Computed values

Formula & Functional & Adsorption energy of H on an anion [eV] \\
\hline
columbite calcium metaniobate (010) surface & r2SCAN & 0.81 \\